Formula, System, Theory, Remark, Result
GaSb(110) surface without adsorbates, "reaction Al(CH3)3(g) → Al(CH3)2* + CH3* (dissociative adsorption; Al(CH3)2 goes to the Sb atom and CH3 to the Ga atom) at two bonded surface atoms (bare Ga and bare Sb), 1.58 nm² cell", HSE06-D3(BJ)//r²SCAN+rVV10, r2SCAN+rVV10 missed its lab check on barriers, activation barrier (from the adsorbed state) 0.14 eV; transition-state energy (relative to the separated reactants) -0.89 eV; reverse barrier 0.47 eV; overall barrier (largest rise from any state to a later one) 0.14 eV
SiO2(101) surface in the α-cristobalite phase with a silanol number of 4.9 OH/nm² (single silanols), "etch step (*O)SiF(CH3)2 + HF(g) + H2O(g) → *OH + H2O(g) + SiF2(CH3)2(g) (HF breaking the last Si-O back bond, with H2O as the proton's relay), 1.63 nm² cell", HSE06-D3(BJ)//r²SCAN+rVV10 with a ωB97M-V cluster correction, r2SCAN+rVV10 missed its lab check on barriers, "activation barrier (from the adsorbed state) 0.89 eV; transition-state energy (relative to the separated reactants) -0.36 eV; reverse barrier (from the adsorbed products) 0.84 eV; overall barrier (largest rise from any state to a later one, desorption included) 1.30 eV"
"GaN(0001), with NH2 on three in four of the top Ga atoms and NH3 on the rest", "etch step *Ga + *NH2 + HF(g) + H2O(g) → *Ga-F + H2O(g) + NH3(g) (HF turning NH2 into NH3, with H2O as the proton's relay), 1.05 nm² cell", r²SCAN+rVV10, not checked against measurements; the polar slab has an unscreened field, activation barrier (from an intermediate) 1.39 eV; transition-state energy (relative to the separated reactants) -0.04 eV; reverse barrier (from an intermediate) 0.71 eV
β-phase Si3N4(0001) at coverages of 6.0 NH2 nm⁻² and 6.0 NH nm⁻², "reaction N-H* + Sn(iPr)(NMe2)3 → N-Sn(iPr)(NMe2)2* + HNMe2 (first ligand exchange), 1.50 nm² cell", rev-vdW-DF2//r²SCAN+rVV10, r2SCAN+rVV10 missed its lab check on barriers, activation barrier (from the adsorbed state) 1.08 eV; transition-state energy (relative to the separated reactants) 0.25 eV; reverse barrier (from the adsorbed products) 0.27 eV
α-Al2O3(0001) slab with a fluorinated surface holding 10.2 F per nm², "ligand transfer F* + AlCl2(CH3) → Cl* + AlFCl(CH3), which hands Cl to a top Al atom (originally bonded to 2 O and 2 F), 1.37 nm² cell", r²SCAN+rVV10, this method missed its lab check on barriers; a higher saddle may lie on the way; a lower path may exist; the starting site has a lower form, activation barrier (from the adsorbed state) 0.65 eV; transition-state energy (relative to the separated reactants) -1.03 eV; reverse barrier (from the adsorbed products) 0.40 eV
(2×1)-reconstructed Si0.5Ge0.5(100) surface with each dimer atom terminated by one chlorine atom, "etch step (*Si)SiCl3 → *SiCl + SiCl2(g) (SiCl2 leaving; once the site has reacted with 2 Cl2), at the Si that starts bonded to Cl at 2.05, Cl at 2.05, Cl at 2.06 and Si at 2.46 Å, whose 2.06 Å bond breaks, whose 2.46 Å bond breaks, 1.22 nm² cell", r²SCAN+rVV10, this method missed its lab check on barriers; includes the strain of a crowded layer; one random arrangement of the alloy, "activation barrier 0.82 eV; overall barrier (largest rise from any state to a later one, desorption included) 1.07 eV"
non-crystalline InGaZnO4 with an adsorbate-free surface, "reaction SiH(NMe2)3 → SiH(NMe2)2* + NMe2* (dissociative adsorption), 1.16 nm² cell", r²SCAN+rVV10, this method missed its lab check on barriers; a higher saddle may lie on the way; one patch of a glass that a learned potential made, activation barrier (from the adsorbed state) 1.25 eV; transition-state energy (relative to the separated reactants) -1.61 eV; reverse barrier 0.14 eV
(111) surface of germanium with every outermost atom terminated by a single hydrogen atom, "etch step (*Ge)SiH(OH)2 + HCl(g) → *GeH + SiHCl(OH)2(g) (HCl breaking the last Si-Ge back bond), 1.25 nm² cell", HSE06-D3(BJ)//r²SCAN+rVV10, r2SCAN+rVV10 missed its lab check on barriers, activation barrier (from the adsorbed state) 1.27 eV; transition-state energy (relative to the separated reactants) 0.92 eV; reverse barrier (from the adsorbed products) 1.77 eV